First-principles data

| Crystal | Symmetry | Functional | Transverse speed of sound in a polycrystal [km/s] | Elastic Debye temperature [K] |
|---|---|---|---|---|
| monoclinic Sn₄Cd₂Pb₂Te₇S | Cm | PET-OMat-S (machine-learned potential) | 1.359 | 141.0 |
| monoclinic Zr₂Hf₂MgSr₃Sb₈ | C2/m | PET-OMat-S (machine-learned potential) | 1.885 | 203.3 |